DFT results

Zn7S2Se3Te2 (R3m) was studied in HSEsol+SOC, where its computed minimum direct energy gap equals 0.906 eV.
Within mBJ, HfSnSi2O8 (I-4m2) is found to have a computed minimum direct energy gap of 4.637 eV.
Al4GaInP2As4 (Cm) ((100) plane strained biaxially by +2%) was studied in HSE06 hybrid DFT, where its computed minimum direct energy gap equals 2.106 eV.
Mg2CdHgZn2Te6 (P2) (+2.4% biaxial strain in the (001) plane, other dimensions held) was studied in HSE06 hybrid DFT, where its computed minimum direct energy gap equals 1.127 eV, its ΔE vs. the undeformed cell equals 11.07 meV per atom and its average of the two in-plane principal stresses (tension taken as positive) equals 2.402 GPa.
Cd4Zn3S6Se (R3m) (-0.5% biaxial strain in the (0001) plane) was studied in HSE06 hybrid DFT, where its computed minimum direct energy gap equals 1.701 eV, its ΔE vs. the undeformed cell equals 0.401 meV per atom and its average of the two in-plane principal stresses (tension taken as positive) equals -0.551 GPa.
Si4C3Ge (I-42m) was studied in vdW-DF3-opt1 (remark: doubtful: the gap is so narrow that the bands may be crossed or inverted), where its computed minimum direct energy gap equals 0.145 eV.
Within TASK, cesium yttrium silver bromide (Cs2YAgBr6) (Fm-3m) is found to have a computed minimum direct energy gap of 5.103 eV.
Within HSE06 hybrid DFT, calcium mercury fluoride (Ca2HgF6) (Immm) is found to have a computed minimum direct energy gap of 5.091 eV.
Within rev-vdW-DF2, GaPSiSe (P3m1) is found to have a computed minimum direct energy gap of 1.185 eV.
Ag2AlBS4 (I-4) was studied in MVS, where its computed minimum direct energy gap equals 3.060 eV.
Within DFT (PBEsol), gold lanthanum oxide (AuLaO2) (R-3m) (cell parameters taken from AgLaO2) is found to have a computed minimum direct energy gap of 2.708 eV.
Within HSE06 hybrid DFT, InSe (Pnnm) is found to have a computed minimum direct energy gap of 2.062 eV. In experiments on InSe (hexagonal layered), the smallest direct gap is 1.4 eV.
LuSi2NbO8 (I-4) was studied in r2SCAN meta-GGA, where its computed minimum direct energy gap equals 3.140 eV.
Within DD-r2SCANH, Sn3HfS4Se4 (P3m1) is found to have a computed minimum direct energy gap of 1.294 eV.
Within DFT (PBEsol), CaGeP2O8 (C2/m) is found to have a computed minimum direct energy gap of 4.151 eV.
ZnTe (zinc telluride) (P63mc) was studied in HSE06 hybrid DFT, where its computed minimum direct energy gap equals 2.171 eV. As measured, ZnTe (F-43m) has a band gap of 2.28 eV (298 K).
Li3Cl2At (Imm2) (under biaxial strain of +2.4% in the (001) plane, other dimensions fixed) was studied in rev-vdW-DF2, where its computed minimum direct energy gap equals 3.264 eV.
Within DFT (PBEsol), Zn5CdS4Se2 (P3m1) (+4.5% [0001]/[11-20] shear strain) is found to have a computed minimum direct energy gap of 1.314 eV.
Within TPSS, Al4NPAs2 (I-4) is found to have a computed minimum direct energy gap of 1.023 eV.
Within DFT (PBEsol), silver copper indium telluride (AgCuIn2Te4) (I-4) (at 2 gigapascals) (remark: doubtful: the gap is so narrow that the bands may be crossed or inverted) is found to have a computed minimum direct energy gap of 0.133 eV.
Within DD-RSH-CAM, BiSbTe3 (P21/m) is found to have a computed minimum direct energy gap of 0.919 eV.
SO2 (sulfur(IV) oxide) (C2/c) was studied in DD-RSH-CAM, where its computed minimum direct energy gap equals 4.614 eV.
Within HSE06 hybrid DFT, CdZn3Be2Se2Te4 (C2) is found to have a computed minimum direct energy gap of 2.196 eV.
B5P3Sb2 (R3m) was studied in HSEsol, where its computed minimum direct energy gap equals 1.863 eV.
Within HSE06 hybrid DFT, magnesium hafnium oxide (Mg2HfO4) (C2/m) (under biaxial strain of -2.25% in the (100) plane, other dimensions fixed) is found to have a computed minimum direct energy gap of 5.714 eV.
magnesium zinc oxide (Mg3Zn5O8) (P3m1) was studied in GW (G₀W₀@HSE06), where its computed minimum direct energy gap equals 3.832 eV.
Within HSE06 hybrid DFT, Al2InBN4 (P-42m) (uniaxial [001] strain of +2.4%) is found to have a computed minimum direct energy gap of 3.386 eV.
Within HSE06 hybrid DFT, Al2CO (R-3m) (+2% biaxial strain in the (11-20) plane) is found to have a computed minimum direct energy gap of 1.470 eV, a ΔE vs. the undeformed cell of 10.40 meV per atom and an average of the two in-plane principal stresses (tension taken as positive) of 8.119 GPa.
Within r2SCAN meta-GGA, Mg2Hg2SSeTe2 (Cmm2) (on the lattice of Cd2Hg2SSeTe2) is found to have a computed minimum direct energy gap of 0.734 eV.
KInC2O6 (R-3) (-0.8% biaxial strain in the (0001) plane) was studied in evGW0@r2SCAN, where its computed minimum direct energy gap equals 7.709 eV.
Within HISS, barium silver gold antimonide (Ba2AgAuSb2) (Pc) is found to have a computed minimum direct energy gap of 0.669 eV.
potassium gold carbide (KAuC2) (P42/mmc) ((001) plane strained biaxially by -2.4%) was studied in HISS, where its computed minimum direct energy gap equals 2.980 eV.